Simulation summary

We ran ωB97M-V//PBE0-D3(BJ) on the gas-phase reaction TiEt(NMe2)3 → TiH(NMe2)3 + C2H4 (remark: not checked against measurements) and found that its reaction enthalpy change, ΔH_rxn (298 K) is 116.2 kJ/mol, its free energy change ΔG for the reaction at 298 K, 1 bar is 73 kJ/mol, its free energy change ΔG for the reaction at 500 K, 1 bar is 43 kJ/mol and its free energy change ΔG for the reaction at 700 K, 1 bar is 12 kJ/mol.
When the mean line of the regular In atoms inside the In0.5Ga0.5As in a stack of epitaxial In0.5Al0.5As constrained to the in-plane lattice of its In0.5Ga0.5As(001) substrate is calculated with r2SCAN ΔSCF on HSE06 geometries (remark: one small model of the interface; the alloy is an ordered stand-in), the In 3d binding energy measured from the In0.5Ga0.5As valence-band maximum minus that of gaseous InCl3 measured from the vacuum level is -9.28 eV.
When H at an interstitial site in a-In2O3 (site-averaged) is calculated with HSE06 (relaxed in HSE06) (remark: a learned potential made the glass; not checked against measurements; some of its traps are shallow in r2SCAN, and may ionise in a larger cell), the energy of a hydroxyl group with two neighbouring trapped electrons, referenced to the hydride (net charge -1) is -0.70 eV.
We ran BEEF-vdW on rescaled rev-vdW-DF2 geometries on a single tantalum atom substituted into the palladium lattice 1.9 Å beneath the (100) face (remark: the same calculation in rev-vdW-DF2 missed its lab check on pure metals) and found that its Ta_Pd defect formation energy with chemical potentials from solid Ta and solid Pd is -3.11 eV and its segregation energy relative to the equivalent site 3.9 Å below the surface (negative if this site is favored) is -0.18 eV.
We ran RPBE on rescaled rev-vdW-DF2 geometries on F diffusion away from the bulk at the Si-terminated TaSi2(10-12) surface (fluorine at 1.0 atoms/nm², resurfacing from the most favorable site at most 2.15 Å deep to the most favorable surface site) (remark: not checked against measurements; a host atom moved far off its site) and found that its overall activation energy (no ZPE) is 0.15 eV.
When Mo_Ti in TiSi2 (Fddd) (a < b < c axis setting) is calculated with DFT-PBEsol (remark: not checked against measurements), the formation energy relative to the most stable Mo site in the extreme Ti-rich limit, where a native defect has zero formation energy is 0.00 eV, the formation energy relative to the most stable Mo site in the extreme Si-rich limit, where a native defect has zero formation energy is 0.00 eV and the relative formation energy of Mo (most stable site = 0) at chemical potentials midway between the two limits is 0.00 eV.
When Mo on the Co site at the Σ11 (113)[1-10] symmetric tilt grain boundary in fluorite CoSi2 (one solute per 0.94 nm² of boundary area) is calculated with DFT-PBEsol (remark: not checked against measurements; the fracture surfaces are metastable), the change in ideal work of separation per segregant atom, Rice-Wang thermodynamic model, segregant at its most favourable site on either fracture surface (negative if embrittling) is -0.38 eV.
When an O atom (bonded to 2 In and 1 Ga at 1.84 to 2.16 Å) in amorphous 1:3:2 indium-gallium-zinc oxide (undefected host, quenched structure no. 3) is calculated with LAK on r2SCAN geometries (remark: such values missed their lab check; a learned potential made the glass), the NQCC C_Q for ¹⁷O is 5.10 MHz.
When La-substituted wurtzite AlN (8.33% cation-site substitution) ((0001) epitaxial film, -1% biaxial strain, alloy modeled by one Al44La4N48 SQS, polarization reversal of 48 formula units along the lowest path found without constraints) is calculated with HSE06 on r2SCAN+rVV10 geometries, the calculated energy gap (at the transition state) is 4.06 eV.
When the gas-phase dissociative ionization e⁻ + HfFCl → HfF⁺ + Cl + 2 e⁻ is calculated with r2SCAN-D4//ωB97X-D3(BJ) (remark: not checked against measurements), the thermochemical threshold Eth(0 K) is 12.22 eV.
We ran optB88-vdW//rev-vdW-DF2 on the dissociation of adsorbed CH3CHCHCCH into adsorbed CH3CCHCCH and H on Mo(321) (remark: the same calculation in rev-vdW-DF2 missed its lab check) and found that its forward activation barrier from the adsorbed reactant is 0.45 eV and its transition-state energy referenced to the vapour-phase reactant is -3.89 eV.
We ran HSE06 on r2SCAN+rVV10 geometries on vacancy-compensated Ga-doped Pca2₁ Hf0.5Zr0.5O2, Ga on 6.25% of cation sites and vacancies on 1.56% of O sites ((111) epitaxial film, +1% biaxial strain, alloy modeled by one Hf15Zr15Ga2O63 SQS, polarization reversal of 32 formula units along the lowest path found without constraints) and found that its calculated energy gap (at the transition state) is 5.25 eV.
When the gas-phase dissociation AlMe3(OH2) → AlMe2(OH2) + CH3 is calculated with r2SCAN-D4//ωB97X-D3(BJ) (remark: not checked against measurements), the bond dissociation energy (BDE) at 0 K is 3.38 eV.
We ran DFT-HSE06 on a nearest-neighbor N_Si–Au_Si pair in diamond cubic Si (Fd-3m) (q = -1, S = 1/2, approximate Cs symmetry) and found that its total spin population on the Au atoms is 0.21 electrons, its total spin population on the N atoms is 0.01 electrons and its total spin population on the Si atoms is 0.79 electrons.
We ran DFT-r2SCAN on an O atom (bonded to 3 In; 3.47 Å from the defect) at interstitial H (charge -1; as H on metal; nearest metals In at 1.9 Å, In at 1.9 Å, In at 3.0 Å, In at 3.1 Å and In at 3.4 Å) in amorphous InZnO_x (In/Zn = 2/1) (remark: such values missed their lab check; a learned potential made the glass; the structure isn't a minimum in HSE06; usually not the lowest form at this charge) and found that its NQCC C_Q for ¹⁷O is 5.41 MHz and its electric-field-gradient (EFG) asymmetry η is 0.31.
When the gas-phase formation of SiH2ClN(CH3)2 and BHCl2 from SiH3N(CH3)2 and BCl3 via ligand exchange is calculated with r2SCAN-D4//ωB97X-D3(BJ) (remark: not checked against measurements), the enthalpy change from reactants to products at 298 K is -38.2 kJ/mol.